[r²SCAN] Fe3CoAs8 in #10: magnetic moment = 0.0 μB/atom
[r2SCAN+rVV10] InSbSe3 in #148: magnetic moment = 0.0 μB/atom
[r²SCAN] SrLaPt2 in #38: magnetic moment = 0.0 μB/atom
[r²SCAN] PbPa2O6 in #139: magnetic moment = 0.0 μB/atom
[r²SCAN] Ca16PtS15 in #229: magnetic moment = 0.0 μB/atom
[r2SCAN+rVV10] Co(SCN)2 in #12 (remark: the magnetic order is undecided): magnetic moment = 0.0 μB/atom
[HSE] orthorhombic perovskite GdGaO3: magnetic moment = 0.0 μB/atom
[r²SCAN] Ba35PdO36 in #38: magnetic moment = 0.0 μB/atom
[r²SCAN] Hf2NbCo3 in #166: magnetic moment = 0.0 μB/atom
[vdW-DF3-opt2] BiSe2 in C2/m: magnetic moment = 0.0 μB/atom
[GGA-PBEsol] BaZr6C3O6 in #162: magnetic moment = 0.0 μB/atom
[HSE] Sr3Y4O9 in #12: magnetic moment = 0.0 μB/atom
[r²SCAN] Ta2Nb4SbS7 in #6: magnetic moment = 0.0 μB/atom
[r2SCAN+rVV10] Sc3Pb2N2 in #166: magnetic moment = 0.1 μB/atom
[r²SCAN] V4Mn5Al in #83: magnetic moment = 0.4 μB/atom
[r²SCAN] Ca5Ni6Rh6Ga7 in #166: magnetic moment = 0.0 μB/atom
[r²SCAN] V2O4(SeO3) in P212121: magnetic moment = 0.0 μB/atom
[r2SCAN+rVV10] Nb2PdSe6 in #36: magnetic moment = 0.0 μB/atom
[HSE] Ca6La5AuGa18O6S36 in #1: magnetic moment = 0.0 μB/atom
[r²SCAN] Ta4Au2C3 in P-3m1: magnetic moment = 0.0 μB/atom
[r²SCAN] LuInF6 in #11: magnetic moment = 0.0 μB/atom
[r²SCAN] Zn3TeO6 in #148: magnetic moment = 0.0 μB/atom
[r²SCAN] KBa4O4 in #87 (remark: the magnetic order is undecided): magnetic moment = 0.1 μB/atom
[r²SCAN] Ti3O in #51: magnetic moment = 0.0 μB/atom
[vdW-DF3-opt2] Ge3As2Te6 in R-3m: magnetic moment = 0.0 μB/atom
[r2SCAN+rVV10] GeTe2 in #186: magnetic moment = 0.0 μB/atom
[r²SCAN] Th2Co3Ga in #194: magnetic moment = 0.1 μB/atom
[r2SCAN+rVV10] YNiAl2 in #63: magnetic moment = 0.0 μB/atom
[r2SCAN+rVV10] NaNbTe2 in #187: magnetic moment = 0.0 μB/atom
[r2SCAN+rVV10] Mg4CdTe5 in #82: magnetic moment = 0.0 μB/atom
[r²SCAN] Zr36Ni11N12Po in #6: magnetic moment = 0.0 μB/atom
[r²SCAN] LiCa3ErO5 in #5 (remark: 4f moments left out): magnetic moment = 0.0 μB/atom